The point defect $\mathrm{Sn_{Mo}}$ in ordered W$_{0.5}$Mo$_{0.5}$N (Pmm2) (1-in-8 replacement) was studied in LAK, where its N(E) within ~0.4 eV of E$_F$ equals 0.511 states/eV per atom. Within WC, the palladium platinum silicide Pd$_4$Pt$_2$Si$_3$ (Amm2) is found to have a N(E) within ~0.4 eV of E$_F$ of 0.205 states/eV per atom. Within vdW-DF-cx, the point defect $\mathrm{As_{i}}$ (q = 0) in In$_2$NAs (R3m) (calculated in a cell of 28 atoms) is found to have a N(E) within ~0.4 eV of E$_F$ of 0.233 states/eV per atom. Within DFT (r2SCAN), the point defect $\mathrm{V_{C}}$ (q = 0) in Si$_7$C (P$\bar{4}$3m) (calculated in a cell of 32 atoms) is found to have a N(E) within ~0.4 eV of E$_F$ of 0.231 states/eV per atom. Within DFT (PBE), LaIn$_3$ intermetallic (Pm$\bar{3}$m) is found to have a N(E) within ~0.4 eV of E$_F$ of 0.509 states/eV per atom. Within PBE+D4, the point defect $\mathrm{V_{Cu}}$ (q = 0) in Cu$_2$Al$_3$ intermetallic (Immm) (calculated in a cell of 35 atoms) is found to have a N(E) within ~0.4 eV of E$_F$ of 0.352 states/eV per atom. Within DFT-LDA, InGaAsSb (R3m) (ε$_{biaxial}$ = +1.5%, strain plane (0001) in the ordered-cell basis) is found to have a N(E) within ~0.4 eV of E$_F$ of 0.122 states/eV per atom. The point defect $\mathrm{Cu_{Cr}}$ (site 3 of 4) in Mo$_4$Cr$_4$CN$_7$ (P3m1) (25% Cu-doped) was studied in DFT (PBE) (remark: doubtful), where its N(E) within ~0.4 eV of E$_F$ equals 0.548 states/eV per atom. The point defect $\mathrm{Mn_{Ni}}$ in lutetium nickel borocarbide (LuNi$_2$B$_2$C) (I4/mmm) (1-in-10 replacement) was studied in r2SCAN+rVV10, where its N(E) within ~0.4 eV of E$_F$ equals 0.254 states/eV per atom. The point defect $\mathrm{Br_{Te}}$ (site 4 of 8) in vanadium molybdenum telluride VMo$_3$Te$_8$ (Pm) (1-in-16 replacement) was studied in rVV10, where its N(E) within ~0.4 eV of E$_F$ equals 0.427 states/eV per atom. The point defect $\mathrm{Cl_{Se}}$ (site 3 of 5) in Nb$_2$W$_2$S$_3$Se$_5$ (P3m1) (6.67% Cl-doped) was studied in DFT-LDA (remark: doubtful), where its N(E) within ~0.4 eV of E$_F$ equals 0.340 states/eV per atom. WIrRu2O8 (P2/m) was studied in rSCAN, where its N(E) within ~0.4 eV of E$_F$ equals 0.558 states/eV per atom. Within DFT (PBE), the point defect $\mathrm{Zn_{In}}$ (3-fold site) in In$_2$CTe (R3m) (7.14% Zn-doped) is found to have a N(E) within ~0.4 eV of E$_F$ of 0.134 states/eV per atom. The point defect $\mathrm{C_{N}}$ (q = 0) (next to 6 Hf) in CrHf$_2$CN$_2$ (P3m1) (calculated in a cell of 24 atoms) was studied in DFT (PBEsol), where its N(E) within ~0.4 eV of E$_F$ equals 0.260 states/eV per atom, its spin polarisation near the Fermi level equals 0.56 %, its net μ$_{spin}$ per cell equals 8.925 Bohr magnetons and its maximum site-projected spin moment equals 1.916 Bohr magnetons. Within DFT (r2SCAN), titanium(III) nitride (TiN) (I4/mmm) (at a (001) biaxial strain of +0.75%) is found to have a N(E) within ~0.4 eV of E$_F$ of 0.417 states/eV per atom. Within revPBE, the gold beryllium antimonide AuBeSb (Cmc2$_1$) is found to have a N(E) within ~0.4 eV of E$_F$ of 0.147 states/eV per atom.